Calculated properties

When interstitial H atom in the vicinity of the a-Al₂O₃/a-SiO₂ interface (d = 1.5 Å from interface 2 into a-SiO₂, bonding: 1 O (q = +1), 1 Al (q = -1)) is calculated with DFT-HSE06 (remark: one site in one model; this method missed its lab check; includes rebonding), the offset ΔQ of the potential energy minima in the configuration coordinate diagram, +1/-1 is 15.1 amu^½ Å.
We ran DFT-HSE06 on an N vacancy in the near-interface region of Si₃N₄ on polar-face GaN (3.9 Å into the GaN from interface 1 (Ga-face (0001) GaN against Si₃N₄), site bonded to 4 Ga) (remark: one site in one model; this method missed its lab check) and found that its offset ΔQ of the potential energy minima in the configuration coordinate diagram, +3/+1 is 7.6 amu^½ Å.
We ran DFT-r2SCAN on Tc on Ga's site in β-Ga2O3 in C2/m (on the Ga site with 6 O neighbours at a mean 2.00 Å, net spin 3 μB at charge +1 and 2 μB at charge 0) and found that its generalized coordinate change ΔQ, charge states +1/0 is 1.34 amu^½ Å and its largest atomic displacement between the +1 and 0 charge states is 0.10 Å.
When interstitial Co in alpha-Al2O3 in R-3c (net spin 3 μB at charge +2 and 2 μB at charge +1) is calculated with HISS, the generalized coordinate change ΔQ, charge states +2/+1 is 1.11 amu^½ Å and the largest atomic displacement between the +2 and +1 charge states is 0.08 Å.
When a carbon dopant on a nitrogen site (C_N) in beta-trisilicon tetranitride (3-coordinate N site, mean N–Si bond length 1.73 Å, spin-only moments 1 μB (charge 0) and 0 μB (charge -1), charge -1 in a higher-lying local minimum) is calculated with HISS, the generalized coordinate change ΔQ, charge states 0/-1 is 0.97 amu^½ Å and the largest atomic displacement between the 0 and -1 charge states is 0.10 Å.
When an N vacancy near the interface of pseudomorphic Al0.25Ga0.75N on GaN(0001) (1.6 Å into the GaN from interface 1, the Ga face, (0001), of GaN against Al0.25Ga0.75N, at a site bonded to 4 Ga) is calculated with DFT-HSE06 (remark: one site in one model; this method missed its lab check), the offset ΔQ of the potential energy minima in the configuration coordinate diagram, +3/+1 is 7.6 amu^½ Å.
When a zirconium dopant on an aluminum site (Zr_Al) in AlN (aluminium nitride) (net magnetization 1 μB (q = 0), 2 μB (q = -1)) is calculated with HISS, the generalized coordinate change ΔQ, charge states 0/-1 is 1.58 amu^½ Å and the largest atomic displacement between the 0 and -1 charge states is 0.14 Å.
When near-interface H interstitial in Si₂N₂O/Si(001) (d = 4.5 Å from interface 2 into a-Si₂N₂O, bonding: 1 N (q = +1), 2 Si (q = -1)) is calculated with DFT-HSE06 (remark: one site in one model; one charge is only metastable; this method missed its lab check; includes rebonding), the offset ΔQ of the potential energy minima in the configuration coordinate diagram, 0/-1 is 2.7 amu^½ Å.
When the tantalum interstitial (Taᵢ) in 4H-carborundum in P6₃mc (net magnetization 0 μB (q = +1), 1 μB (q = 0)) is calculated with HISS, the generalized coordinate change ΔQ, charge states +1/0 is 3.22 amu^½ Å and the largest atomic displacement between the +1 and 0 charge states is 0.38 Å.
We ran DD-r2SCAN on a nickel dopant on a hafnium site (Ni_Hf) in m-hafnium(IV) oxide (net magnetization 2 μB (q = 0), 1 μB (q = -1)) (remark: the spin is unsure) and found that its generalized coordinate change ΔQ, charge states 0/-1 is 3.50 amu^½ Å and its largest atomic displacement between the 0 and -1 charge states is 0.18 Å.
When substitutional manganese (Mn_Si) in Si (elemental silicon) (net magnetization 3 μB (q = 0), 4 μB (q = -1)) is calculated with DFT-r2SCAN (remark: may be a broken-symmetry spin state), the generalized coordinate change ΔQ, charge states 0/-1 is 1.42 amu^½ Å and the largest atomic displacement between the 0 and -1 charge states is 0.08 Å.
When the silver interstitial (Agᵢ) in low quartz (silicon(IV) oxide) (total magnetization (μB): 1 for q = 0, 0 for q = -1, metastable minimum for q = 0) is calculated with DFT-r2SCAN (remark: one charge is never the lowest (negative U)), the generalized coordinate change ΔQ, charge states 0/-1 is 2.32 amu^½ Å and the largest atomic displacement between the 0 and -1 charge states is 0.17 Å.
We ran DFT-r2SCAN on a potassium dopant on a gallium site (K_Ga) in GaN (gallium mononitride) (net magnetization 0 μB (q = +2), 1 μB (q = +1)) (remark: the spin is unsure; may be a broken-symmetry spin state; one charge would lose its carrier to a band) and found that its generalized coordinate change ΔQ, charge states +2/+1 is 1.82 amu^½ Å and its largest atomic displacement between the +2 and +1 charge states is 0.14 Å.
When a missing zirconium atom (v_Zr) in ordered Hf₀.₅Zr₀.₅O₂ in Pc (net magnetization 0 μB (q = 0), 1 μB (q = -1)) is calculated with HISS (remark: the same atoms are lower as another defect), the generalized coordinate change ΔQ, charge states 0/-1 is 6.34 amu^½ Å and the largest atomic displacement between the 0 and -1 charge states is 1.06 Å.
We ran DFT-HSE06 on O vacancy in the vicinity of the a-In₃GaZn₂O₈/a-Al₂O₃ interface (at a depth of 3.2 Å in amorphous Al₂O₃ from interface 2, 3-fold coordinated by Al) (remark: one site in one model; one charge is only metastable; a nearby site is lower; a lower state of another sort isn't counted; not converged with the cell's size; a lower structure may be missing; this method missed its lab check; includes rebonding) and found that its offset ΔQ of the potential energy minima in the configuration coordinate diagram, +2/0 is 24.5 amu^½ Å.
When a sulfur dopant on an oxygen site (S_O) in m-zirconium(IV) oxide (3-coordinate O site, mean O–Zr bond length 2.09 Å, spin-only moments 1 μB (charge +5) and 0 μB (charge +4), charge +4 in a higher-lying local minimum) is calculated with DD-r2SCAN (remark: it has rearranged away from the named sites; one charge is never the lowest (negative U); an unsure charge correction), the generalized coordinate change ΔQ, charge states +5/+4 is 2.35 amu^½ Å and the largest atomic displacement between the +5 and +4 charge states is 0.15 Å.
We ran DFT-HSE06 on Sn on Si's site in Si2N2O in Cmc21 (net spin 1 μB at charge -1 and 0 μB at charge -2) (remark: one charge is never the lowest (negative U)) and found that its generalized coordinate change ΔQ, charge states -1/-2 is 5.39 amu^½ Å and its largest atomic displacement between the -1 and -2 charge states is 0.86 Å.
When a hydrogen–tin defect pair (Hᵢ–Sn_Ga) in InGaZnO₄ (indium gallium zinc oxide) in P2/m (cation-ordered structure, total magnetic moment 1 μB for q = +1 and 0 μB for q = 0, metastable configuration at q = +1) is calculated with DD-r2SCAN (remark: one charge is never the lowest (negative U); the pair isn't bound at some charges), the generalized coordinate change ΔQ, charge states +1/0 is 3.82 amu^½ Å and the largest atomic displacement between the +1 and 0 charge states is 0.73 Å.
When an O vacancy near the interface of amorphous SiO2 on amorphous InGaZnO4 (2.2 Å into the amorphous InGaZnO4 from interface 1, at a site bonded to 1 Ga + 1 In + 1 Zn) is calculated with DFT-HSE06 (remark: one site in one model; the glass itself may hold the carrier; a lower structure may be missing; this method missed its lab check; includes rebonding), the offset ΔQ of the potential energy minima in the configuration coordinate diagram, +2/0 is 18.1 amu^½ Å.
When O vacancy in the vicinity of the a-InGaZn₄O₇/a-Al₂O₃ interface (at a depth of 0.7 Å in amorphous Al₂O₃ from interface 1, with 2 Al and 1 Zn nearest neighbors) is calculated with DFT-HSE06 (remark: one site in one model; one charge is only metastable; includes a wider rearrangement of the stack; not converged with the cell's size; a lower structure may be missing; this method missed its lab check; includes rebonding), the offset ΔQ of the potential energy minima in the configuration coordinate diagram, +2/0 is 14.4 amu^½ Å.
We ran DFT-HSE06 on interstitial H atom in the vicinity of the a-HfO₂/a-InGaZn₄O₇ interface (depth of 0.7 Å in amorphous HfO₂ from interface 2, 1 O neighbor(s) in charge state +1, 1 In and 1 Zn neighbor(s) in charge state -1) (remark: one site in one model; one charge is only metastable; its depth differs with its charge; this method missed its lab check; includes rebonding) and found that its offset ΔQ of the potential energy minima in the configuration coordinate diagram, +1/-1 is 10.3 amu^½ Å.
We ran HISS on a vacancy–antimony defect pair (v_Ge–Sb_Si) in zinc-blende Si₀.₅Ge₀.₅ (ordered-alloy cell, N↑ − N↓ equivalent to 0 μB with defect charge -1 and 1 μB with defect charge -2) (remark: it has rearranged away from the named sites; the same atoms are lower as another defect) and found that its generalized coordinate change ΔQ, charge states -1/-2 is 9.54 amu^½ Å and its largest atomic displacement between the -1 and -2 charge states is 0.67 Å.
We ran DFT-r2SCAN on the vacancy (v_Ge) in Ge (germanium) (net magnetization 0 μB (q = 0), 1 μB (q = -1)) (remark: the spin is unsure; depends on the cell's size) and found that its generalized coordinate change ΔQ, charge states 0/-1 is 1.64 amu^½ Å and its largest atomic displacement between the 0 and -1 charge states is 0.06 Å.
We ran HISS on a phosphorus dopant on a silicon site (P_Si) in HfSiO₄ (hafnium(IV) silicate) in I4₁/amd (net magnetization 1 μB (q = -4), 0 μB (q = -5)) (remark: it has rearranged away from the named sites; one charge is never the lowest (negative U); an unsure charge correction) and found that its generalized coordinate change ΔQ, charge states -4/-5 is 6.18 amu^½ Å and its largest atomic displacement between the -4 and -5 charge states is 0.72 Å.